1. Al1 Co1 Ti1 Zn1 in F-43m, cubic: r2SCAN meta-GGA absorptance averaged over the solar spectrum in the opaque limit 45 %, daylight transmittance of a 10 nm film 21 %, average interband contribution to Im(ε) in the 800–2500 nm range 34
2. As1 Bi1 Co1 in P21/c, monoclinic: r2SCAN meta-GGA absorptance averaged over the solar spectrum in the opaque limit 43 %, daylight transmittance of a 10 nm film 12 %, bandwidth of hyperbolic dispersion 0.00 eV, average interband contribution to Im(ε) in the 800–2500 nm range 26
3. Ca1 P3 in C2/m, monoclinic: r2SCAN meta-GGA absorptance averaged over the solar spectrum in the opaque limit 66 %, daylight transmittance of a 10 nm film 45 %, bandwidth of hyperbolic dispersion 0.00 eV, average interband contribution to Im(ε) in the 800–2500 nm range 1.4
4. Ag1 Sc1 Sn1 in F-43m, cubic: r2SCAN meta-GGA absorptance averaged over the solar spectrum in the opaque limit 51 %, daylight transmittance of a 10 nm film 20 %, average interband contribution to Im(ε) in the 800–2500 nm range 10
5. Ca1 Pd1 Te1 in P63/mmc, hexagonal: r2SCAN meta-GGA absorptance averaged over the solar spectrum in the opaque limit 62 %, daylight transmittance of a 10 nm film 27 %, bandwidth of hyperbolic dispersion 0.00 eV, average interband contribution to Im(ε) in the 800–2500 nm range 3.0
6. Cu2 P1 Sb1 Sr2 in P-6m2, hexagonal: r2SCAN meta-GGA absorptance averaged over the solar spectrum in the opaque limit 61 %, daylight transmittance of a 10 nm film 24 %, bandwidth of hyperbolic dispersion 0.00 eV, average interband contribution to Im(ε) in the 800–2500 nm range 0.44
7. Ag2 Ba1 Ge1 Te4 in I222, orthorhombic: r2SCAN+rVV10 absorptance averaged over the solar spectrum in the opaque limit 69 %, daylight transmittance of a 10 nm film 43 %, bandwidth of hyperbolic dispersion 0.00 eV, average interband contribution to Im(ε) in the 800–2500 nm range 1.0
8. CrFeAlB2 in Amm2: r2SCAN meta-GGA absorptance averaged over the solar spectrum in the opaque limit 51 %, daylight transmittance of a 10 nm film 24 %, bandwidth of hyperbolic dispersion 0.00 eV, average interband contribution to Im(ε) in the 800–2500 nm range 24